Simulation summary

At the r2SCAN level, a (010) slab of orthorhombic TiVO4 (titanium vanadium oxide) (Imm2) (d_slab = 3.8 Å) (remark: doubtful) shows a highest spin moment of any atom of 0.752 μB.

According to GAM, tellurium at the selenium position (Te_Se) in a sheet of Ni2SeS3 (1 in every 6 substituted) (remark: doubtful) has an electron affinity χ of 5.00 eV.

At the HSEsol level, CuMnO2F2 (Cmmm) shows a net magnetization of 0.67 μ_B/atom.

According to HSE06, a (110) slab of cubic Mn2CoSb (manganese cobalt antimonide) (F-43m) (d_slab = 8.3 Å) has a net magnetization of 2.41 μ_B/atom.

At the rVV10 level, iridium at the indium position (Ir_In) (site 2 of 2) in γ-InSe (R3m) (1 in every 14 substituted) shows a net spin magnetic moment per cell of 2 μB and a highest spin moment of any atom of 0.864 μB.

According to LDA, Co substituting for Cu in Ag2CuSiS4 (I-4) (1 in 4) (remark: doubtful: it includes the strain energy of another functional's geometry) has a ΔE_sub of -0.10 eV.

According to r2SCAN, hexagonal La-Ru-In compound La3RuIn (10-10) (P63/mmc) (d_slab = 13.0 Å) has an average DOS within approximately ±0.2 eV of the Fermi level of 0.729 states/eV per atom.

At the PET-OMAD-S (machine-learned potential) level, monoclinic Au-Ag-In compound Au3Ag6In2 (C2/m) shows a bulk modulus B of 110 GPa.

At the LDA level, a (101) slab of tetragonal Zr4In2N (zirconium indium nitride) (I41/amd) (d_slab = 8.7 Å) (remark: doubtful: it includes the strain energy of another functional's geometry) shows a surface energy of 1.93 J/m2.

At the PET-OMAD-S (machine-learned potential) level, calcium at the tantalum position (Ca_Ta) in trigonal TaSi2 (tantalum silicide) (P3112) (1 in every 9 substituted) shows a ΔE_sub of 2.81 eV.

At the AM05 level, Ge substituting for Si (7-fold site) in Pd2AuSi4 (R-3m) (1 in 28) shows an average DOS within approximately ±0.4 eV of the Fermi level of 0.313 states/eV per atom.

According to PET-MAD-S 1.6 (machine-learned potential), the (10-10) surface of TiNbSi (P-62m) (17.6 Å film) has a surface energy of 2.60 J/m2.

At the PBEsol+DMFT level, trigonal Ru-Co compound RuCo3 (P-3m1) shows a largest screened d-shell local moment in the paramagnetic phase of 0.822 μB, a largest equal-time local magnetic moment of any d shell of 1.645 μB and a quasiparticle mass renormalization of 2.188.

At the HSE06 level, a (010) slab of monoclinic Cs2SrZn2S4 (cesium strontium zinc sulfide) (C2/m) (d_slab = 8.1 Å) shows a surface energy of 0.47 J/m2.

At the SOGGA level, Ruddlesden-Popper ZrBa2O4 (100) (d_slab = 10.4 Å) shows a valence band maximum below the vacuum level of 3.69 eV.

According to r2SCAN, antimony at the bismuth position (Sb_Bi) (site 1 of 3) in monoclinic AgBi3S5 (silver bismuth sulfide) (C2/m) (1 in every 18 substituted) has a lattice parameter along the a axis of 13.56 angstrom, a length of lattice vector b of 4.036 angstrom, a unit cell dimension c of 16.55 angstrom, an average distance from the dopant site to its 6 nearest neighbors of 2.822 angstrom and a ΔV_atom/V_atom of -0.259 %.

According to PBEsol, hexagonal Ca-Mg-In compound CaMg6In4 (P-6m2) has an average DOS within approximately ±0.4 eV of the Fermi level of 0.374 states/eV per atom.

According to HSE06, a film with its surfaces parallel to the (100) planes of CaZn2GaSi (calcium zinc gallium silicide) (film thickness ~8 Å, plane indexed on the ordered lattice, Ba replacing the outermost Ca atoms) has a calculated bandgap energy of 0.00 eV.

According to SevenNet-0 (machine-learned potential), the (110) surface of beta-cristobalite-type GeO2 (I-42d) (5.4 Å film) has a surface energy of 1.35 J/m2.

According to MACE-MPA-0+D3(BJ) (machine-learned potential), monoclinic In3Al2P5 (indium aluminum phosphide) (C2) has a formation energy per atom of -0.34 eV per atom.

At the OFR2 level, a neutral V-on-Ti antisite in Ti2VC (P63/mmc) (32-atom cell) (remark: doubtful: the cells may differ in a second way, such as a distortion that only some of them made, so their differences needn't come from the stated change) shows an average DOS within approximately ±0.4 eV of the Fermi level of 0.973 states/eV per atom.

At the r2SCAN+D3(BJ)-ATM level, a neutral Y vacancy (site 2 of 2) in Y3TaPt12 (P4/mmm) (32-atom cell, from the pure elements) shows a defect formation energy of 5.76 eV.

At the r2SCAN level, the (010) surface of W3Ag (Immm) (8.8 Å film) shows an average DOS within approximately ±0.2 eV of the Fermi level of 0.778 states/eV per atom.

At the HSE12s level, a (100) film of ScIn4N5 (about 7 Å thick ({310} on the underlying cubic axes), with Y for the outermost In) shows a calculated bandgap energy of 1.25 eV.